Within r2SCAN + spin-orbit coupling, holes in Ge2TeS2 (Cc) is found to have a Seebeck coefficient at 900 K and a carrier concentration of 1e+18 cm⁻³ of 714 μV K⁻¹, a Seebeck coefficient at 900 K and a carrier concentration of 1e+19 cm⁻³ of 522 μV K⁻¹, a Seebeck coefficient at 900 K and a carrier concentration of 1e+20 cm⁻³ of 325 μV K⁻¹ and a Seebeck coefficient at 900 K and a carrier concentration of 1e+21 cm⁻³ of 140 μV K⁻¹.
Within HSE06 + spin-orbit coupling, electrons in NaCl-type potassium iodide is found to have a Seebeck coefficient at 900 K and a carrier concentration of 1e+18 cm⁻³ of -495 μV K⁻¹, a Seebeck coefficient at 900 K and a carrier concentration of 1e+19 cm⁻³ of -299 μV K⁻¹ and a Seebeck coefficient at 900 K and a carrier concentration of 1e+20 cm⁻³ of -126 μV K⁻¹.
Electrons in Na3H5Se4O16 (P-1) was studied in HSE06 + spin-orbit coupling, where its Seebeck coefficient at 900 K and a carrier concentration of 1e+18 cm⁻³ equals -572 μV K⁻¹, its Seebeck coefficient at 900 K and a carrier concentration of 1e+19 cm⁻³ equals -375 μV K⁻¹ and its Seebeck coefficient at 900 K and a carrier concentration of 1e+20 cm⁻³ equals -188 μV K⁻¹.
Within HSE06 + spin-orbit coupling, holes in thoreaulite (SnTa2O6) is found to have a Seebeck coefficient at 900 K and a carrier concentration of 1e+18 cm⁻³ of 684 μV K⁻¹, a Seebeck coefficient at 900 K and a carrier concentration of 1e+19 cm⁻³ of 486 μV K⁻¹, a Seebeck coefficient at 900 K and a carrier concentration of 1e+20 cm⁻³ of 289 μV K⁻¹ and a Seebeck coefficient at 900 K and a carrier concentration of 1e+21 cm⁻³ of 108 μV K⁻¹.
Electrons in Sr2ScNbO6 (P21/c) was studied in HSE06 + spin-orbit coupling, where its Seebeck coefficient at 900 K and a carrier concentration of 1e+18 cm⁻³ equals -769 μV K⁻¹, its Seebeck coefficient at 900 K and a carrier concentration of 1e+19 cm⁻³ equals -571 μV K⁻¹, its Seebeck coefficient at 900 K and a carrier concentration of 1e+20 cm⁻³ equals -374 μV K⁻¹ and its Seebeck coefficient at 900 K and a carrier concentration of 1e+21 cm⁻³ equals -183 μV K⁻¹.
Within HSE06 + spin-orbit coupling, electrons in BaGe2P2 (P42mc) is found to have a Seebeck coefficient at 900 K and a carrier concentration of 1e+18 cm⁻³ of -644 μV K⁻¹, a Seebeck coefficient at 900 K and a carrier concentration of 1e+19 cm⁻³ of -448 μV K⁻¹, a Seebeck coefficient at 900 K and a carrier concentration of 1e+20 cm⁻³ of -255 μV K⁻¹ and a Seebeck coefficient at 900 K and a carrier concentration of 1e+21 cm⁻³ of -87 μV K⁻¹.
Electrons in MgZrO3 (R3c) was studied in r2SCAN + spin-orbit coupling, where its Seebeck coefficient at 900 K and a carrier concentration of 1e+18 cm⁻³ equals -864 μV K⁻¹, its Seebeck coefficient at 900 K and a carrier concentration of 1e+19 cm⁻³ equals -666 μV K⁻¹, its Seebeck coefficient at 900 K and a carrier concentration of 1e+20 cm⁻³ equals -468 μV K⁻¹ and its Seebeck coefficient at 900 K and a carrier concentration of 1e+21 cm⁻³ equals -270 μV K⁻¹.
Holes in CaAl2Si2-type BaMg2As2 (P-3m1) was studied in HSE06 + spin-orbit coupling, where its Seebeck coefficient at 900 K and a carrier concentration of 1e+18 cm⁻³ equals 664 μV K⁻¹, its Seebeck coefficient at 900 K and a carrier concentration of 1e+19 cm⁻³ equals 467 μV K⁻¹, its Seebeck coefficient at 900 K and a carrier concentration of 1e+20 cm⁻³ equals 277 μV K⁻¹ and its Seebeck coefficient at 900 K and a carrier concentration of 1e+21 cm⁻³ equals 130 μV K⁻¹.
Holes in Ba3SrCa2Te6 (C2/m) was studied in HSE06 + spin-orbit coupling, where its Seebeck coefficient at 900 K and a carrier concentration of 1e+18 cm⁻³ equals 609 μV K⁻¹, its Seebeck coefficient at 900 K and a carrier concentration of 1e+19 cm⁻³ equals 412 μV K⁻¹, its Seebeck coefficient at 900 K and a carrier concentration of 1e+20 cm⁻³ equals 222 μV K⁻¹ and its Seebeck coefficient at 900 K and a carrier concentration of 1e+21 cm⁻³ equals 74 μV K⁻¹.
Within HSE06 + spin-orbit coupling, holes in wurtzite-stannite Cu2HgGeS4 (Pmn2_1) is found to have a Seebeck coefficient at 900 K and a carrier concentration of 1e+18 cm⁻³ of 713 μV K⁻¹, a Seebeck coefficient at 900 K and a carrier concentration of 1e+19 cm⁻³ of 522 μV K⁻¹, a Seebeck coefficient at 900 K and a carrier concentration of 1e+20 cm⁻³ of 327 μV K⁻¹ and a Seebeck coefficient at 900 K and a carrier concentration of 1e+21 cm⁻³ of 150 μV K⁻¹.
Holes in ordered Cs0.5Li0.5F (C2/c) was studied in r2SCAN + spin-orbit coupling (remark: The holes are so heavy that they may hop rather than move in bands, which the calculation assumes), where its Seebeck coefficient at 900 K and a carrier concentration of 1e+18 cm⁻³ equals 929 μV K⁻¹, its Seebeck coefficient at 900 K and a carrier concentration of 1e+19 cm⁻³ equals 731 μV K⁻¹, its Seebeck coefficient at 900 K and a carrier concentration of 1e+20 cm⁻³ equals 532 μV K⁻¹ and its Seebeck coefficient at 900 K and a carrier concentration of 1e+21 cm⁻³ equals 334 μV K⁻¹.
Holes in rhombohedral boron carbide was studied in HSE06 + spin-orbit coupling, where its Seebeck coefficient at 900 K and a carrier concentration of 1e+18 cm⁻³ equals 764 μV K⁻¹, its Seebeck coefficient at 900 K and a carrier concentration of 1e+19 cm⁻³ equals 566 μV K⁻¹, its Seebeck coefficient at 900 K and a carrier concentration of 1e+20 cm⁻³ equals 368 μV K⁻¹ and its Seebeck coefficient at 900 K and a carrier concentration of 1e+21 cm⁻³ equals 173 μV K⁻¹.
Within r2SCAN + spin-orbit coupling, holes in barium tungstate-II (remark: The holes are so heavy that they may hop rather than move in bands, which the calculation assumes) is found to have a Seebeck coefficient at 900 K and a carrier concentration of 1e+18 cm⁻³ of 821 μV K⁻¹, a Seebeck coefficient at 900 K and a carrier concentration of 1e+19 cm⁻³ of 622 μV K⁻¹, a Seebeck coefficient at 900 K and a carrier concentration of 1e+20 cm⁻³ of 424 μV K⁻¹ and a Seebeck coefficient at 900 K and a carrier concentration of 1e+21 cm⁻³ of 229 μV K⁻¹.
Within HSE06 + spin-orbit coupling, electrons in scandium carbodiimide (R-3c) is found to have a Seebeck coefficient at 900 K and a carrier concentration of 1e+18 cm⁻³ of -846 μV K⁻¹, a Seebeck coefficient at 900 K and a carrier concentration of 1e+19 cm⁻³ of -648 μV K⁻¹, a Seebeck coefficient at 900 K and a carrier concentration of 1e+20 cm⁻³ of -450 μV K⁻¹ and a Seebeck coefficient at 900 K and a carrier concentration of 1e+21 cm⁻³ of -252 μV K⁻¹.
Electrons in BaTi4(PO4)6 (R-3) was studied in HSE06 + spin-orbit coupling (remark: The electrons are so heavy that they may hop rather than move in bands, which the calculation assumes), where its Seebeck coefficient at 900 K and a carrier concentration of 1e+18 cm⁻³ equals -876 μV K⁻¹, its Seebeck coefficient at 900 K and a carrier concentration of 1e+19 cm⁻³ equals -677 μV K⁻¹, its Seebeck coefficient at 900 K and a carrier concentration of 1e+20 cm⁻³ equals -479 μV K⁻¹ and its Seebeck coefficient at 900 K and a carrier concentration of 1e+21 cm⁻³ equals -281 μV K⁻¹.
Holes in ScPSe2S2 (P-1) was studied in r2SCAN + spin-orbit coupling, where its Seebeck coefficient at 900 K and a carrier concentration of 1e+18 cm⁻³ equals 788 μV K⁻¹, its Seebeck coefficient at 900 K and a carrier concentration of 1e+19 cm⁻³ equals 591 μV K⁻¹, its Seebeck coefficient at 900 K and a carrier concentration of 1e+20 cm⁻³ equals 393 μV K⁻¹ and its Seebeck coefficient at 900 K and a carrier concentration of 1e+21 cm⁻³ equals 202 μV K⁻¹.
Electrons in LaPdSbO6 (P312) was studied in r2SCAN + spin-orbit coupling, where its Seebeck coefficient at 900 K and a carrier concentration of 1e+18 cm⁻³ equals -810 μV K⁻¹, its Seebeck coefficient at 900 K and a carrier concentration of 1e+19 cm⁻³ equals -612 μV K⁻¹, its Seebeck coefficient at 900 K and a carrier concentration of 1e+20 cm⁻³ equals -414 μV K⁻¹ and its Seebeck coefficient at 900 K and a carrier concentration of 1e+21 cm⁻³ equals -218 μV K⁻¹.
Within HSE06 + spin-orbit coupling, electrons in cesium hexafluoroniobate (R-3) (remark: The electrons are so heavy that they may hop rather than move in bands, which the calculation assumes) is found to have a Seebeck coefficient at 900 K and a carrier concentration of 1e+18 cm⁻³ of -879 μV K⁻¹, a Seebeck coefficient at 900 K and a carrier concentration of 1e+19 cm⁻³ of -680 μV K⁻¹, a Seebeck coefficient at 900 K and a carrier concentration of 1e+20 cm⁻³ of -482 μV K⁻¹ and a Seebeck coefficient at 900 K and a carrier concentration of 1e+21 cm⁻³ of -281 μV K⁻¹.
Holes in CaAlSiH (P3m1) was studied in HSE06 + spin-orbit coupling, where its Seebeck coefficient at 900 K and a carrier concentration of 1e+18 cm⁻³ equals 383 μV K⁻¹, its Seebeck coefficient at 900 K and a carrier concentration of 1e+19 cm⁻³ equals 365 μV K⁻¹, its Seebeck coefficient at 900 K and a carrier concentration of 1e+20 cm⁻³ equals 195 μV K⁻¹ and its Seebeck coefficient at 900 K and a carrier concentration of 1e+21 cm⁻³ equals 104 μV K⁻¹.
Within HSE06 + spin-orbit coupling, electrons in Y3Ag3TiS8 (R-3m) is found to have a Seebeck coefficient at 900 K and a carrier concentration of 1e+18 cm⁻³ of -798 μV K⁻¹, a Seebeck coefficient at 900 K and a carrier concentration of 1e+19 cm⁻³ of -601 μV K⁻¹, a Seebeck coefficient at 900 K and a carrier concentration of 1e+20 cm⁻³ of -403 μV K⁻¹ and a Seebeck coefficient at 900 K and a carrier concentration of 1e+21 cm⁻³ of -203 μV K⁻¹.
Within r2SCAN + spin-orbit coupling, holes in Ba3Sc2O5Se (P4/mmm) is found to have a Seebeck coefficient at 900 K and a carrier concentration of 1e+18 cm⁻³ of 696 μV K⁻¹, a Seebeck coefficient at 900 K and a carrier concentration of 1e+19 cm⁻³ of 498 μV K⁻¹, a Seebeck coefficient at 900 K and a carrier concentration of 1e+20 cm⁻³ of 305 μV K⁻¹ and a Seebeck coefficient at 900 K and a carrier concentration of 1e+21 cm⁻³ of 145 μV K⁻¹.
Electrons in silver aluminium sulfide (R-3m) was studied in HSE06 + spin-orbit coupling, where its Seebeck coefficient at 900 K and a carrier concentration of 1e+18 cm⁻³ equals -646 μV K⁻¹, its Seebeck coefficient at 900 K and a carrier concentration of 1e+19 cm⁻³ equals -448 μV K⁻¹, its Seebeck coefficient at 900 K and a carrier concentration of 1e+20 cm⁻³ equals -255 μV K⁻¹ and its Seebeck coefficient at 900 K and a carrier concentration of 1e+21 cm⁻³ equals -97 μV K⁻¹.
Within HSE06 + spin-orbit coupling, electrons in cubic K2SiF6 (Fm-3m) is found to have a Seebeck coefficient at 900 K and a carrier concentration of 1e+18 cm⁻³ of -562 μV K⁻¹, a Seebeck coefficient at 900 K and a carrier concentration of 1e+19 cm⁻³ of -364 μV K⁻¹ and a Seebeck coefficient at 900 K and a carrier concentration of 1e+20 cm⁻³ of -178 μV K⁻¹.
Within HSE06 hybrid DFT, holes in Sm2O2(CN2) (P-3m1) is found to have a Seebeck coefficient at 900 K and a carrier concentration of 1e+18 cm⁻³ of 836 μV K⁻¹, a Seebeck coefficient at 900 K and a carrier concentration of 1e+19 cm⁻³ of 638 μV K⁻¹, a Seebeck coefficient at 900 K and a carrier concentration of 1e+20 cm⁻³ of 439 μV K⁻¹ and a Seebeck coefficient at 900 K and a carrier concentration of 1e+21 cm⁻³ of 243 μV K⁻¹.